Calculations on the initial uptake of methylsilane with no inhibitor on clean silicon (100) with p(2×2) buckled dimers versus amorphous HfO2 with OH groups at a density of 6.7 nm⁻² (precursor partial pressure 10 Pa) with transition-state theory on optB88-vdW//r²SCAN+rVV10 (no better than guessing on published processes) (remark: r2SCAN+rVV10 missed its lab check on sticking probabilities; first steps on ideal surfaces, not a film's selectivity; one patch of a glass that a learned potential made; this approach missed its lab check on selectivity; uptake on bare Si may be too low) yield a log10 of the ratio of the uptake rate on bare Si to that on HfO2 at 400 °C of 3.0 and a log10 of the ratio of the uptake rate on bare Si to that on HfO2 at 500 °C of 2.6.